First-principles data

crystal	symmetry	method	result
Pt3CdAg	P2/m	r²SCAN	longitudinal sound velocity vl (polycrystalline) 4.001 km s⁻¹; vt (polycrystal) 1.830 km s⁻¹; Debye temperature from elastic constants 242.9 K
HfZrMoRh	P4mm	r2SCAN+SOC	density of states within about 0.2 eV of the Fermi energy 0.771 states/eV per atom; average electron speed at the Fermi level 3.443 10⁵ m/s